Calculated properties

orthorhombic GdScS3 (Pnma) by r2SCAN -> phonon mean free path at 50% cumulative lattice thermal conductivity at room temperature (BTE, r2SCAN) 19.8 nm, four-phonon scattering fraction for heat-carrying modes at room temperature from the Boltzmann transport equation with r2SCAN 14.8 %
orthorhombic MgSn2O3 (Cmcm) by r2SCAN+rVV10 -> phonon mean free path at 50% cumulative lattice thermal conductivity at room temperature (BTE, r2SCAN) 34.5 nm, four-phonon scattering fraction for heat-carrying modes at room temperature from the Boltzmann transport equation with r2SCAN 6.4 %
Y2CrSbO7 (Imma) by r2SCAN -> phonon mean free path at 50% cumulative lattice thermal conductivity at room temperature (BTE, r2SCAN) 29.6 nm, four-phonon scattering fraction for heat-carrying modes at room temperature from the Boltzmann transport equation with r2SCAN 14.1 %
NiCr2S4 (C2/m) by r2SCAN -> phonon mean free path at 50% cumulative lattice thermal conductivity at room temperature (BTE, r2SCAN) 33.2 nm, four-phonon scattering fraction for heat-carrying modes at room temperature from the Boltzmann transport equation with r2SCAN 5.7 %
La2SnTe (C2/c) by r2SCAN+rVV10 -> phonon mean free path at 50% cumulative lattice thermal conductivity at room temperature (BTE, r2SCAN) 51.7 nm, four-phonon scattering fraction for heat-carrying modes at room temperature from the Boltzmann transport equation with r2SCAN 15.4 %
orthorhombic Y3PdO (Cmcm) by r2SCAN -> phonon mean free path at 50% cumulative lattice thermal conductivity at room temperature (BTE, r2SCAN) 12.9 nm, four-phonon scattering fraction for heat-carrying modes at room temperature from the Boltzmann transport equation with r2SCAN 9.1 %, relative increase in r²SCAN κ_lat at room temperature on removing phonon-isotope scattering 0.35 %
monoclinic ordered BaGe0.5Si1.5O5 (P2_1) by r2SCAN -> phonon mean free path at 50% cumulative lattice thermal conductivity at room temperature (BTE, r2SCAN) 13.3 nm, isotopically pure average lattice thermal conductivity at room temperature (r2SCAN, BTE) 1.45 W m-1 K-1, four-phonon scattering fraction for heat-carrying modes at room temperature from the Boltzmann transport equation with r2SCAN 17.0 %
YCrO3 (Pnma) by r2SCAN -> phonon mean free path at 50% cumulative lattice thermal conductivity at room temperature (BTE, r2SCAN) 64.4 nm, four-phonon scattering fraction for heat-carrying modes at room temperature from the Boltzmann transport equation with r2SCAN 5.4 %
orthorhombic Mn2FeO5 (Cmcm) by r2SCAN+rVV10 -> phonon mean free path at 50% cumulative lattice thermal conductivity at room temperature (BTE, r2SCAN) 18.7 nm, four-phonon scattering fraction for heat-carrying modes at room temperature from the Boltzmann transport equation with r2SCAN 5.2 %
hexagonal HgWN2 (P6_3/mmc) by r2SCAN -> phonon mean free path at 50% cumulative lattice thermal conductivity at room temperature (BTE, r2SCAN) 138.4 nm, four-phonon scattering fraction for heat-carrying modes at room temperature from the Boltzmann transport equation with r2SCAN 7.8 %, r2SCAN lattice thermal conductivity for 50 nm grains normalized to the bulk value at room temperature 32.2 %
cubic GdRhTe (F-43m) by r2SCAN -> phonon mean free path at 50% cumulative lattice thermal conductivity at room temperature (BTE, r2SCAN) 18.9 nm, four-phonon scattering fraction for heat-carrying modes at room temperature from the Boltzmann transport equation with r2SCAN 14.8 %
AgIn2AsSe2 (I-4m2) by r2SCAN+rVV10 -> phonon mean free path at 50% cumulative lattice thermal conductivity at room temperature (BTE, r2SCAN) 10.0 nm, four-phonon scattering fraction for heat-carrying modes at room temperature from the Boltzmann transport equation with r2SCAN 35.7 %
rhombohedral Mn3PdS6 (R-3) by r2SCAN -> phonon mean free path at 50% cumulative lattice thermal conductivity at room temperature (BTE, r2SCAN) 13.9 nm, four-phonon scattering fraction for heat-carrying modes at room temperature from the Boltzmann transport equation with r2SCAN 6.2 %
rhombohedral In7Te10 (R32) by r2SCAN+rVV10 -> phonon mean free path at 50% cumulative lattice thermal conductivity at room temperature (BTE, r2SCAN) 72.5 nm, four-phonon scattering fraction for heat-carrying modes at room temperature from the Boltzmann transport equation with r2SCAN 22.9 %
orthorhombic Rb2Mn3Te4 (Ibam) by r2SCAN -> phonon mean free path at 50% cumulative lattice thermal conductivity at room temperature (BTE, r2SCAN) 11.7 nm, four-phonon scattering fraction for heat-carrying modes at room temperature from the Boltzmann transport equation with r2SCAN 19.0 %
Sc2SnTe4 (C2/m) by r2SCAN+rVV10 -> phonon mean free path at 50% cumulative lattice thermal conductivity at room temperature (BTE, r2SCAN) 15.8 nm, four-phonon scattering fraction for heat-carrying modes at room temperature from the Boltzmann transport equation with r2SCAN 9.0 %